Computed values

[r²SCAN+rVV10] H/Si(001)-(2×1) (fully covered apart from the reacting sites), band of the symmetric B-H stretch of BH2 bonded to Ge and Si (one mode per cell) at the reacting site after the step BH3(g) → BH2* + H* (at the two atoms of one dimer (bare Si and bare Ge)), A_cell = 2.4 nm² (remark: not checked against measurements; this method's intensities are noisy on Si and Ge, and weak ones by twofold or more; the product may have lower forms): infrared intensity (per cell, field normal to the surface) = 18 km/mol